Crystal & Symmetry & Method & Average volume per atom [Å^3/atom] \\
\hline
SrNiZnGa & R3m & MACE-MPA-0 (machine-learned potential) & 22.1 \\